Computed values

- SnTe2S6 (No. 12): r2SCAN+rVV10 hole DOS effective mass 4.6 m_0, effective density of states in the valence band at 300 K 2.4e+20 cm^-3, splitting of the top two valence bands 0.02 eV
- ZnSeBr (No. 10): r2SCAN+rVV10 hole DOS effective mass 1.2 m_0, effective density of states in the valence band at 300 K 3.2e+19 cm^-3, splitting of the top two valence bands 0.78 eV
- AlOBr (Pca21): r2SCAN+rVV10 hole DOS effective mass 2.6 m_0, effective density of states in the valence band at 300 K 1.1e+20 cm^-3, splitting of the top two valence bands 0.00 eV
- HfTeS4 (No. 12): r2SCAN+rVV10 hole DOS effective mass 0.37 m_0, effective density of states in the valence band at 300 K 5.7e+18 cm^-3, splitting of the top two valence bands 1.03 eV
- C16H22CdN4O8 (P-1): r2SCAN+rVV10 hole DOS effective mass 4.0 m_0, effective density of states in the valence band at 300 K 2e+20 cm^-3, splitting of the top two valence bands 0.19 eV
- C12H12CdCl2N2O2 (No. 2): r2SCAN+rVV10 hole DOS effective mass 5.6 m_0, effective density of states in the valence band at 300 K 3.3e+20 cm^-3, splitting of the top two valence bands 0.25 eV
- CsAlH2 (No. 63): r2SCAN hole DOS effective mass 1.2 m_0, effective density of states in the valence band at 300 K 3.4e+19 cm^-3, splitting of the top two valence bands 1.60 eV
- NaH2I (Pmmn): r2SCAN+rVV10 hole DOS effective mass 8.2 m_0, effective density of states in the valence band at 300 K 5.9e+20 cm^-3, splitting of the top two valence bands 0.00 eV
- PdZrSe2 (No. 14): r2SCAN+rVV10 hole DOS effective mass 1.0 m_0, effective density of states in the valence band at 300 K 2.6e+19 cm^-3, splitting of the top two valence bands 0.15 eV
- PbN2Br2 (No. 12): r2SCAN+rVV10 hole DOS effective mass 8.7 m_0, effective density of states in the valence band at 300 K 6.4e+20 cm^-3, splitting of the top two valence bands 0.87 eV
- LiRhI4 (No. 12): r2SCAN+rVV10 hole DOS effective mass 1.2 m_0, effective density of states in the valence band at 300 K 3.3e+19 cm^-3, splitting of the top two valence bands 0.47 eV
- tetragonal SrCrO3 (No. 123): HSE06 hole DOS effective mass 4.3 m_0, effective density of states in the valence band at 300 K 2.3e+20 cm^-3
- NH4V3O8 (No. 11): r2SCAN+rVV10 hole DOS effective mass 8.8 m_0, effective density of states in the valence band at 300 K 6.6e+20 cm^-3, splitting of the top two valence bands 0.00 eV
- ScSeAt (No. 59): r2SCAN+rVV10 hole DOS effective mass 0.48 m_0, effective density of states in the valence band at 300 K 8.2e+18 cm^-3, splitting of the top two valence bands 0.25 eV
- Lu(IO3)3 (No. 14): r2SCAN hole DOS effective mass 11 m_0, effective density of states in the valence band at 300 K 9e+20 cm^-3, splitting of the top two valence bands 0.00 eV
- Pt2SnSe6 (No. 12): r2SCAN+rVV10 hole DOS effective mass 1.1 m_0, effective density of states in the valence band at 300 K 3e+19 cm^-3, splitting of the top two valence bands 0.48 eV
- AuAsO4 (No. 9): r2SCAN+rVV10 hole DOS effective mass 8.5 m_0, effective density of states in the valence band at 300 K 6.3e+20 cm^-3, splitting of the top two valence bands 0.09 eV
- FeCl2 (No. 12): r2SCAN+U+rVV10 hole DOS effective mass 13 m_0, effective density of states in the valence band at 300 K 1.2e+21 cm^-3, separation of the two highest valence bands in the VBM spin channel 0.57 eV
- PbAuF5 (No. 15): r2SCAN+rVV10 hole DOS effective mass 4.9 m_0, effective density of states in the valence band at 300 K 2.7e+20 cm^-3, splitting of the top two valence bands 0.91 eV
- CeOBr2 (No. 11): r2SCAN+rVV10 hole DOS effective mass 8.7 m_0, effective density of states in the valence band at 300 K 6.4e+20 cm^-3, splitting of the top two valence bands 0.00 eV
- BaAl2Cl8 (P2/c): r2SCAN+rVV10 hole DOS effective mass 4.8 m_0, effective density of states in the valence band at 300 K 2.6e+20 cm^-3, splitting of the top two valence bands 0.00 eV
- Nb(S2)(P2S6) (Cmce): r2SCAN+rVV10 hole DOS effective mass 12 m_0, effective density of states in the valence band at 300 K 1e+21 cm^-3, splitting of the top two valence bands 0.00 eV
- AlCl4 (C2/m): r2SCAN+rVV10 hole DOS effective mass 16 m_0, effective density of states in the valence band at 300 K 1.6e+21 cm^-3, splitting of the top two valence bands 0.00 eV
- ordered Hf0.5Ti0.5S3 (No. 6): r2SCAN+rVV10 hole DOS effective mass 1.8 m_0, effective density of states in the valence band at 300 K 6e+19 cm^-3, splitting of the top two valence bands 0.02 eV
- NpZrS4 (C2/m): r2SCAN+rVV10 hole DOS effective mass 8.8 m_0, effective density of states in the valence band at 300 K 6.6e+20 cm^-3, separation of the two highest valence bands in the VBM spin channel 0.00 eV
- CdAlCl4 (No. 2): r2SCAN+rVV10 hole DOS effective mass 8.3 m_0, effective density of states in the valence band at 300 K 6e+20 cm^-3, splitting of the top two valence bands 1.56 eV
- C12H10Li2N4O10 (No. 11): r2SCAN+rVV10 hole DOS effective mass 11 m_0, effective density of states in the valence band at 300 K 9e+20 cm^-3, splitting of the top two valence bands 0.00 eV
- NpO2(CO3) (No. 44): r2SCAN+rVV10 hole DOS effective mass 23 m_0, effective density of states in the valence band at 300 K 2.8e+21 cm^-3, separation of the two highest valence bands in the VBM spin channel 1.17 eV
- RuOF2 (No. 29): r2SCAN+rVV10 hole DOS effective mass 8.8 m_0, effective density of states in the valence band at 300 K 6.6e+20 cm^-3, separation of the two highest valence bands in the VBM spin channel 0.01 eV
- C18H10Cd2N4O12 (C2/m): r2SCAN+rVV10 hole DOS effective mass 7.9 m_0, effective density of states in the valence band at 300 K 5.5e+20 cm^-3, splitting of the top two valence bands 0.04 eV
- OsBr6F2 (P21/c): r2SCAN+rVV10 hole DOS effective mass 4.7 m_0, effective density of states in the valence band at 300 K 2.5e+20 cm^-3, separation of the two highest valence bands in the VBM spin channel 0.00 eV
- Tl2UTe2Br2 (No. 2): r2SCAN+rVV10 hole DOS effective mass 7.3 m_0, effective density of states in the valence band at 300 K 4.9e+20 cm^-3, separation of the two highest valence bands in the VBM spin channel 0.00 eV